DFT results

r²SCAN on r²SCAN+rVV10 geometries gives intact adsorbed HI on clean Mo(110) (coverage 0.89 per nm²) (remark: at best metastable, as a reacted form is lower) a work function with the adsorbate of 4.16 eV.
r²SCAN on r²SCAN+rVV10 geometries gives intact adsorbed hexafluorobutadiene on clean W(110) (coverage 0.88 per nm²) (remark: at best metastable, as a reacted form is lower) a work function with the adsorbate of 5.34 eV.
r²SCAN on r²SCAN+rVV10 geometries gives the adsorbed product of the step ZnEt2 → ZnEt* + Et* on clean Ag(111) (coverage 0.87 per nm²) (remark: the product may have lower forms) a work function with the adsorbate of 4.34 eV.